Calculated properties

| compound | space group | functional | calculated E<sub>gap</sub> [eV] |
|---|---|---|---|
| Ag<sub>2</sub>CuTaS<sub>4</sub> | Pmn2<sub>1</sub>, #31 | DFT-HSE06 | 2.12 |
| CaYbCdSb2 | Cmc21 | DFT-HSE06 | 0.50 |